DFT results

The reaction OH* + BuPO3H2 → O2P(OH)Bu* + H2O (BuPO3H2 = butylphosphonic acid) on methylated a-SiO2 (SiOCH model) with 2.8 Si-CH3 and 1.4 OH per nm² (1.45 nm² supercell, gas pressure 10 Pa) was studied in transition-state theory on optB88-vdW//r2SCAN+rVV10 (remark: not checked against measurements; one patch of a glass that a learned potential made; the slab may have a lower form), where its Arrhenius-form activation energy for release of the gaseous product from the surface at 250 °C equals 0.41 eV and its common logarithm of k_des in s⁻¹ for the volatile product at 250 °C equals 11.2.

Within transition-state theory on HSE06-D3(BJ)//r2SCAN+rVV10, the reaction O-H* + RuCp2 → O-Ru(C5H5)* + CpH (RuCp2 = bis(cyclopentadienyl)ruthenium) on β-Si3N4(0001) with 6.0 OH and 6.0 NH per nm² (1.50 nm² cell, gas at 10 Pa) (remark: not checked against measurements; the slab has a lower form) is found to have an Arrhenius-form activation energy for release of the gaseous product from the surface at 250 °C of 1.33 eV and a common logarithm of k_des in s⁻¹ for the volatile product at 250 °C of 6.2.

Within transition-state theory on r2SCAN+rVV10, the reaction O-H* + SiMe2(nBu)(NMe2) → O-SiMe2(nBu)* + HNMe2 (SiMe2(nBu)(NMe2) = butyl(dimethylamino)dimethylsilane) on amorphous HfO2 with 6.7 OH per nm² (1.19 nm² cell, gas at 10 Pa) (remark: not checked against measurements; one patch of a glass that a learned potential made) is found to have an Arrhenius-form activation energy for release of the gaseous product from the surface at 250 °C of 0.75 eV, a log10 of the pre-exponential factor for product desorption in s⁻¹ at 250 °C of 16.5 and a common logarithm of k_des in s⁻¹ for the volatile product at 250 °C of 9.3.

Within transition-state theory on rev-vdW-DF2//r2SCAN+rVV10, the reaction C10H23OSi* + H* → C10H24OSi at a full inhibitor layer of (dimethylamino)dimethyl(octyl)silane (bound by SiMe2(nOct)(NMe2) + H* → SiC10H23* + C2H7N; 2.7 per nm²) on amorphous Al2O3 film surface with an areal OH density of 7.2/nm² (A = 1.11 nm² per cell) (remark: r2SCAN+rVV10 missed its lab check on layers' densities and losses; one patch of a glass that a learned potential made; the slab has a lower form) is found to have an Arrhenius-form activation energy for release of the gaseous product from the surface at 250 °C of 1.40 eV and a common logarithm of k_des in s⁻¹ for the volatile product at 250 °C of 7.3.